First-principles data

bare W(110), reaction HfCp(NMe2)3 → Hf(C5H5)(NMe2)2* + NMe2* (HfCp(NMe2)3 = (cyclopentadienyl)tris(dimethylamido)hafnium) at a full inhibitor layer of butanethiol (bound by BuSH → C4H9S* + ½ H2; 6.1 per nm²), less one molecule per cell,, 1.48 nm² cell | optB88-vdW//r2SCAN+rVV10 (remark: not checked against measurements; from a constrained structure, not a true saddle; the reference layer relaxed to a lower form) | transition-state energy (relative to the separated reactants): 5.20 eV | activation barrier (from the adsorbed state): 6.04 eV | shift of the transition-state energy by the inhibitor (inhibited less uninhibited surface, each at its best site): 7.43 eV
amorphous HfO2 with 6.7 OH per nm², reaction C7H5O2* + H* → PhCOOH at a full inhibitor layer of benzoic acid (bound by PhCOOH + OH* → C7H5O2* + H2O; 5.0 per nm²), 1.19 nm² cell | optB88-vdW//r2SCAN+rVV10 (remark: r2SCAN+rVV10 missed its lab check on layers' densities and losses; one patch of a glass that a learned potential made) | activation barrier: 0.80 eV | reaction energy (to the adsorbed products): 0.57 eV | reaction energy (to the separated products): 1.81 eV | desorption energy of the gaseous product: 1.25 eV
clean Ru(0001), bis(ethylcyclopentadienyl)ruthenium adsorbed on a full inhibitor layer of octylphosphonic acid (bound by OctPO3H2 → PC8H18O3* + ½ H2; 5.7 per nm²), less one molecule per cell,, 1.57 nm² supercell | transition-state theory on optB88-vdW//r2SCAN+rVV10 (remark: not checked against measurements; the reference layer relaxed to a lower form; with estimated vibrations) | log10 of the rate constant of molecular desorption in s⁻¹ (150 °C): 8.4 | log10 of the rate constant of molecular desorption in s⁻¹ (250 °C): 10.3 | log10 of the rate constant of molecular desorption in s⁻¹ (350 °C): 11.5
pristine (100) surface of TiN, reaction Ir(acac)3 → IrC5H7O2* + C5H7O2* + C5H7O2* (in which further bonds part too; Ir(acac)3 = tris(acetylacetonato)iridium), 10 Pa gas pressure, 1.78 nm² cell | transition-state theory on optB88-vdW//r2SCAN+rVV10 (remark: r2SCAN+rVV10 missed its lab check on sticking probabilities; a structure isn't fully relaxed; the adsorbed molecule has a nearly broken bond) | Arrhenius activation energy of the reaction from the adsorbed state (250 °C): 0.16 eV | log10 of the rate constant of the reaction from the adsorbed state in s⁻¹ (250 °C): 12.5
amorphous SiO2 with 4.1 OH per nm², reaction C8H18O3P* + H2 → OctPO3H2 + H* at a full inhibitor layer of octylphosphonic acid (bound by OctPO3H2 + OH* → PC8H18O3* + H2O; 4.1 per nm²), 1.45 nm² cell, gas at 10 Pa | transition-state theory on HSE06-D3(BJ)//r2SCAN+rVV10 (remark: r2SCAN+rVV10 missed its lab check on layers' densities and losses; one patch of a glass that a learned potential made; the loss may only thin the layer; the reference surface relaxed to a lower form; the slab has a lower form) | log10 of the net rate per site in s⁻¹, ignoring competing reactions (150 °C): -15.9 | log10 of the net rate per site in s⁻¹, ignoring competing reactions (250 °C): -12.2 | log10 of the net rate per site in s⁻¹, ignoring competing reactions (350 °C): -9.8 | log10 of the net rate per site in s⁻¹, ignoring competing reactions (450 °C): -8.0